Calculated properties

crystal	space group	system	method	remark	result
Os2PO5	I41/amd, no. 141	uniaxial strain ∥ [001]: -2%	PBEsol	doubtful	strain energy per atom 2.041 meV per atom
Ba2BiBr	R-3m	-	PET-OMAD-S (machine-learned potential)	-	elastic tensor component C44 16.99 GPa; Voigt-Reuss-Hill Poisson ratio ν_VRH 0.248; longitudinal sound speed in the polycrystalline material 2.650 km s⁻¹; polycrystalline transverse sound velocity 1.535 km s⁻¹; elastic-constant Debye temperature TD 146.3 K
Pb2GeO4	Pnma	-	SevenNet-0 (machine-learned potential)	-	volume 17.2 Å3/atom
SbSeO	I4/mmm, no. 139	-	MACE-MPA-0 (machine-learned potential)	without LO-TO splitting	top zone-centre optical mode 340 cm⁻¹